DFT results

1. cubic Y2O3 in Ia-3, F on O's site next to N on O's site, in its lowest form at each charge: r2SCAN (remark: the supercell may bias an open shell's anisotropy; not checked against measurements) slope of the formation energy with tensile biaxial strain in the (001) plane (charge +1, Fermi level at the valence band top, minimum over orientations) -55 meV/%, slope of the formation energy with tensile biaxial strain in the (001) plane (charge +1, Fermi level at the valence band top, maximum over orientations) -14 meV/%, slope of the formation energy with tensile strain under uniaxial stress along [110] (charge +1, Fermi level at the valence band top, minimum over orientations) -37 meV/%, slope of the formation energy with tensile strain under uniaxial stress along [110] (charge +1, Fermi level at the valence band top, maximum over orientations) 2 meV/%
2. cuprite Cu2O, Cl-H pair (Cl(O)–H(i)), energetically preferred configuration in each charge state: HSEsol (remark: the supercell may bias an open shell's anisotropy; not checked against measurements) slope of the formation energy with tensile biaxial strain in the (001) plane (charge -1, Fermi level at the valence band top, minimum over orientations) -4 meV/%, slope of the formation energy with tensile biaxial strain in the (001) plane (charge -1, Fermi level at the valence band top, maximum over orientations) 18 meV/%, slope of the formation energy with tensile strain under uniaxial stress along [110] (charge -1, Fermi level at the valence band top, minimum over orientations) -45 meV/%, slope of the formation energy with tensile strain under uniaxial stress along [110] (charge -1, Fermi level at the valence band top, maximum over orientations) 56 meV/%
3. bixbyite In2O3 in Ia-3, Tc-for-In substitution (Tc(In)), energetically preferred configuration in each charge state: DD-r2SCAN (remark: the supercell may bias an open shell's anisotropy; not checked against measurements) slope of the formation energy with tensile biaxial strain in the (001) plane (charge +3, Fermi level at the valence band top, minimum over orientations) -35 meV/%, slope of the formation energy with tensile biaxial strain in the (001) plane (charge +3, Fermi level at the valence band top, maximum over orientations) 3 meV/%, slope of the formation energy with tensile strain under uniaxial stress along [110] (charge +3, Fermi level at the valence band top, minimum over orientations) -21 meV/%, slope of the formation energy with tensile strain under uniaxial stress along [110] (charge +3, Fermi level at the valence band top, maximum over orientations) 1 meV/%
4. α-Al2O3, Hf-for-Al substitution (Hf(Al)), energetically preferred configuration in each charge state: DD-r2SCAN (remark: the supercell may bias an open shell's anisotropy; not checked against measurements) slope of the formation energy with tensile biaxial strain in the (001) plane (charge 0) -399 meV/%, slope of the formation energy with tensile strain under uniaxial stress along [100] (charge 0) -141 meV/%
5. hexagonal La2O3 in P-3m1, H-O pair (H(i)–O(i)), energetically preferred configuration in each charge state: r2SCAN (remark: the same atoms are lower as another defect; the pair may not be bound; the supercell may bias an open shell's anisotropy; not checked against measurements) slope of the formation energy with tensile biaxial strain in the (001) plane (charge +2, Fermi level at the valence band top) -105 meV/%, slope of the formation energy with tensile strain under uniaxial stress along [100] (charge +2, Fermi level at the valence band top, minimum over orientations) -42 meV/%, slope of the formation energy with tensile strain under uniaxial stress along [100] (charge +2, Fermi level at the valence band top, maximum over orientations) -1 meV/%
6. polar orthorhombic HfO2 in Pca21, F-Ti pair (F(O)–Ti(Hf)), energetically preferred configuration in each charge state: r2SCAN (remark: the supercell may bias an open shell's anisotropy; not checked against measurements) slope of the formation energy with tensile biaxial strain in the (001) plane (charge 0) 39 meV/%, slope of the formation energy with tensile strain under uniaxial stress along [100] (charge 0) 15 meV/%
7. β-Si3N4 in P63/m, Ta on Si's site, in its lowest form at each charge: DD-r2SCAN (remark: the supercell may bias an open shell's anisotropy; not checked against measurements) slope of the formation energy with tensile biaxial strain in the (001) plane (charge 0) -193 meV/%, slope of the formation energy with tensile strain under uniaxial stress along [100] (charge 0, minimum over orientations) -118 meV/%, slope of the formation energy with tensile strain under uniaxial stress along [100] (charge 0, maximum over orientations) 3 meV/%
8. α-quartz SiO2, P-vacancy pair (P(Si)–v(O)), energetically preferred configuration in each charge state: DD-r2SCAN (remark: the supercell may bias an open shell's anisotropy; not checked against measurements) slope of the formation energy with tensile biaxial strain in the (001) plane (charge 0) 63 meV/%, slope of the formation energy with tensile strain under uniaxial stress along [100] (charge 0, minimum over orientations) 11 meV/%, slope of the formation energy with tensile strain under uniaxial stress along [100] (charge 0, maximum over orientations) 47 meV/%
9. InGaZnO4 in P2/m, F-F pair (F(O)–F(i)), ordered cation sublattice, most stable configuration taken separately for each charge state: DD-r2SCAN (remark: the supercell may bias an open shell's anisotropy; not checked against measurements) slope of the formation energy with tensile biaxial strain in the (001) plane (charge +1, Fermi level at the valence band top) -160 meV/%, slope of the formation energy with tensile strain under uniaxial stress along [100] (charge +1, Fermi level at the valence band top) -39 meV/%
10. HfZrO4 in Pc, interstitial N, an ordered alloy, in its lowest form at each charge: HSE06 (remark: the supercell may bias an open shell's anisotropy; not checked against measurements) slope of the formation energy with tensile biaxial strain in the (001) plane (charge 0) -67 meV/%, slope of the formation energy with tensile strain under uniaxial stress along [100] (charge 0) -33 meV/%
11. rutile SnO2 in P42/mnm, vacancy of O next to a vacancy of Sn, in its lowest form at each charge: DD-r2SCAN (remark: the supercell may bias an open shell's anisotropy; not checked against measurements) slope of the formation energy with tensile biaxial strain in the (001) plane (charge -1, Fermi level at the valence band top) -180 meV/%, slope of the formation energy with tensile strain under uniaxial stress along [100] (charge -1, Fermi level at the valence band top, minimum over orientations) -48 meV/%, slope of the formation energy with tensile strain under uniaxial stress along [100] (charge -1, Fermi level at the valence band top, maximum over orientations) -24 meV/%
12. rock-salt MgO, Na-for-Mg substitution (Na(Mg)), energetically preferred configuration in each charge state: HSE06 (remark: the supercell may bias an open shell's anisotropy; not checked against measurements) slope of the formation energy with tensile biaxial strain in the (001) plane (charge 0) -82 meV/%, slope of the formation energy with tensile strain under uniaxial stress along [110] (charge 0, minimum over orientations) -47 meV/%, slope of the formation energy with tensile strain under uniaxial stress along [110] (charge 0, maximum over orientations) -31 meV/%
13. β-Ga2O3, Ti-O pair (Ti(Ga)–O(i)), energetically preferred configuration in each charge state: r2SCAN (remark: the pair may not be bound; the supercell may bias an open shell's anisotropy; not checked against measurements) slope of the formation energy with tensile biaxial strain in the (001) plane (charge +2, Fermi level at the valence band top) -127 meV/%, slope of the formation energy with tensile strain under uniaxial stress along [100] (charge +2, Fermi level at the valence band top) 6 meV/%
14. m-ZrO2, Os-for-Zr substitution (Os(Zr)), energetically preferred configuration in each charge state: HSE06 (remark: the supercell may bias an open shell's anisotropy; not checked against measurements) slope of the formation energy with tensile biaxial strain in the (001) plane (charge 0) 99 meV/%, slope of the formation energy with tensile strain under uniaxial stress along [100] (charge 0) 10 meV/%
15. Si2N2O in Cmc21, Ti on Si's site, in its lowest form at each charge: r2SCAN (remark: the supercell may bias an open shell's anisotropy; not checked against measurements) slope of the formation energy with tensile biaxial strain in the (001) plane (charge -1, Fermi level at the valence band top) -221 meV/%, slope of the formation energy with tensile strain under uniaxial stress along [100] (charge -1, Fermi level at the valence band top) -127 meV/%
16. rutile GeO2, Ru-for-Ge substitution (Ru(Ge)), energetically preferred configuration in each charge state: HSE06 (remark: the supercell may bias an open shell's anisotropy; not checked against measurements) slope of the formation energy with tensile biaxial strain in the (001) plane (charge +1, Fermi level at the valence band top) -65 meV/%, slope of the formation energy with tensile strain under uniaxial stress along [100] (charge +1, Fermi level at the valence band top) -18 meV/%
17. hafnon (HfSiO4), P-vacancy pair (P(Si)–v(Si)), energetically preferred configuration in each charge state: r2SCAN (remark: the supercell may bias an open shell's anisotropy; not checked against measurements) slope of the formation energy with tensile biaxial strain in the (001) plane (charge 0) -103 meV/%, slope of the formation energy with tensile strain under uniaxial stress along [100] (charge 0, minimum over orientations) -55 meV/%, slope of the formation energy with tensile strain under uniaxial stress along [100] (charge 0, maximum over orientations) -43 meV/%
18. zircon-type ZrSiO4, oxygen–silicon divacancy (v(O)–v(Si)), energetically preferred configuration in each charge state: DD-r2SCAN (remark: the supercell may bias an open shell's anisotropy; not checked against measurements) slope of the formation energy with tensile biaxial strain in the (001) plane (charge -3, Fermi level at the valence band top) -85 meV/%, slope of the formation energy with tensile strain under uniaxial stress along [100] (charge -3, Fermi level at the valence band top, minimum over orientations) -46 meV/%, slope of the formation energy with tensile strain under uniaxial stress along [100] (charge -3, Fermi level at the valence band top, maximum over orientations) -35 meV/%